Computed values

compound; system; method; remark; result
heavily doped GaAs (F-43m) with 3.7% substitution of As by C ([C] = 8.1×10²⁰ cm⁻³); periodic dopants in charge state q = 0, undoped lattice parameters from r2SCAN, w/o SOC; HSE06 on r2SCAN geometries; not checked against measurements; "shift of the valence band edge on doping (aligned at the host's cores) 0.064 eV; spectral weight kept by the valence band edge 98 %; share of the valence band edge on C 1.8 %; shift of the conduction band edge on doping (aligned at the host's cores) -0.189 eV; spectral weight kept by the conduction band edge 81 %; share of the conduction band edge on C 5.4 %"
(100) 180° DW in the tetragonal phase of PbTi₀.₅₀₀Hf₀.₅₀₀O₃; one random 180-site configuration; LDA on r2SCAN+rVV10 geometries; "not checked against measurements; may not be converged with the cell's length"; mean barrier for the wall to move one step, held flat 21 mJ/m²
fluorite CoSi₂ Σ11 (113)[1-10] STGB containing Ti substituted for Co; boundary loaded with 1.07 solute atoms per nm²; PBEsol + Landauer transport; "the same calculation in r2SCAN missed its lab check on pure metals' clean boundaries; may not be converged"; "specific resistance added to the clean boundary's -0.15 fΩ m²; specific resistance 1.73 fΩ m²; mean electron reflection probability 58.3 %; Landauer conductance per area 0.3379 ×10¹⁵ S/m²"
amorphous InGaZnO4; Zn atom (bonded to 4 O at 1.89 to 2.07 Å), defect-free, quenched sample 3; DFT (r2SCAN); "such values missed their lab check; a learned potential made the glass"; "quadrupole coupling C_Q of ⁶⁷Zn -24.5 MHz; field-gradient asymmetry η 0.47"